When Nb in place of one Si atom in the top plane of the Si-terminated MnP-type RhSi(011) surface (axes b < a < c) is calculated with rev-vdW-DF2 (remark: this method missed its lab check on pure metals), the formation energy of substitutional Nb on the Si site (referenced to the elemental solids) is 1.98 eV.
When substitutional Sn at the Mo site 4.6 Å below the Mo/Si-terminated (110) surface of tetragonal MoSi2 is calculated with BEEF-vdW on rescaled rev-vdW-DF2 geometries (remark: the same calculation in rev-vdW-DF2 missed its lab check on pure metals), the energy change on replacing one molybdenum atom with tin (source: solid α-tin, sink: solid molybdenum) is 5.75 eV.